Calculated properties

- GaAs (111)A (clean, 2x2 reconstruction), neutral Si atom on Ga's site, 1.66 nm² cell: HSE06-D3(BJ)//r2SCAN+rVV10 (remark: r2SCAN+rVV10 missed its lab check) segregation energy from the fifth atomic layer to the top atomic layer (negative if favourable) -0.46 eV, energy of segregation to atomic layer 3 from atomic layer 5 (negative values favor segregation) -0.24 eV
- 4H-SiC(0001) covered with H, neutral Sn atom on Si's site, 0.98 nm² cell: ωB97M-V//r2SCAN+rVV10 (remark: r2SCAN+rVV10 missed its lab check) segregation energy from the fifth atomic layer to the top atomic layer (negative if favourable) -0.64 eV, energy of segregation to atomic layer 3 from atomic layer 5 (negative values favor segregation) -0.15 eV